Calculated properties

When an uncharged 180° domain wall in an SnS-type monolayer of SnS (at +2% strain along the armchair axis with the other axis held, started between two rows, two walls per 10 cells) is calculated with DFT-LDA (remark: not checked against measurements; the walls overlap; the wall may be at a saddle, and functionals differ widely), the wall line energy γDW (negative values indicate a preference for stripes) is 8.76 meV/Å and the ratio of the peak polar displacement between domain walls to that of the monodomain layer is 0.67.